{"formula": "Ca3Ni2O6", "sg": "R-3c, #167", "xc": "PBEsol", "enthalpy of formation [eV per atom]": -2.08}
{"formula": "BaSrCa2Zn4Ge4", "sg": "C2/m, #12", "xc": "SCAN", "density of states within about 0.4 eV of the Fermi energy [states/eV per atom]": 0.224}
{"formula": "V2Ti3Si4", "sg": "P21/c, #14", "case": "(001)-plane biaxial strain: -0.75%", "xc": "r2SCAN", "V/N [A^3/atom]": 14.2}
{"formula": "SiSe2", "sg": "I-42d", "xc": "HSE06+D3(BJ)", "computed smallest direct gap [eV]": 3.042}